* Mg₃Zn₃S₂Se₄ [Cm]: r2SCAN meta-GGA directional harmonic mean hole mass ⟨1/mh*⟩⁻¹ 0.560 mₑ
* RbKCu₂C₄ [P-4m2], pressure: 6 GPa: rSCAN directional harmonic mean hole mass ⟨1/mh*⟩⁻¹ 2.573 mₑ